Calculated properties

SiGeO4 (space group Pnc2)
functional: hybrid DFT (HSE06)
remark: doubtful: it includes the strain energy of another functional's geometry
formation energy referenced to the Pbcn phases of GeO2 and SiO2: 21.08 meV/atom

rhombohedral Mg2TiGeSe6 (space group No. 146)
functional: vdW-DF-cx
mean atomic volume: 23 Å³/atom

monoclinic MgPb4Te4Se (space group No. 12)
functional: DFT (r2SCAN)
formation energy: -0.6 eV atom⁻¹

orthorhombic BaMg2S3 (space group No. 71)
functional: PET-OMat-S (machine-learned potential)
Hill shear modulus: 29.79 GPa
Young's modulus E in the Hill approximation: 75.31 GPa
Poisson's ratio (Voigt–Reuss–Hill average): 0.264
polycrystalline longitudinal sound velocity: 5.293 km/s
shear sound speed (polycrystalline): 2.997 km/s
θ_D^el: 346.2 K

tetragonal TaPd2Al (space group No. 123)
functional: DFT (r2SCAN)
density of electronic states g(E) within roughly 0.4 eV on either side of the Fermi level: 0.572 states/eV per atom
highest zone-center phonon frequency of the computed cell: 335.4 cm⁻¹

rhombohedral MgZnAl4O8 (space group No. 160)
functional: PET-MAD-S 1.6 (machine-learned potential)
B_0: 195 GPa

orthorhombic La2Zn2GeIn (space group No. 38)
functional: hybrid DFT (HSE06)
density of electronic states g(E) within roughly 0.4 eV on either side of the Fermi level: 0.523 states/eV per atom

stannite Ag2CdSnS4
functional: DFT (PBEsol)
mean atomic volume: 24 Å³/atom

InGa3As4 (space group Pmm2), +0.5% biaxial strain in the (010) plane
functional: DFT (r2SCAN)
theoretical minimum direct energy gap: 0.543 eV
experiment: In0.25Ga0.75As (alloy, F-43m): band gap 1.18 eV (film, strained on GaAs, optical measurement)

monoclinic PbHg4Te3Se2 (space group No. 12)
functional: hybrid DFT (HSE06)
density of electronic states g(E) within roughly 0.2 eV on either side of the Fermi level: 0.214 states/eV per atom

triclinic Y3CuO6 (space group No. 2)
functional: hybrid DFT (HSE06)
theoretical minimum direct energy gap: 2.511 eV

tetragonal Ag2SbAlSe4 (space group No. 82)
functional: DFT-LDA
m_e*: 0.61 m₀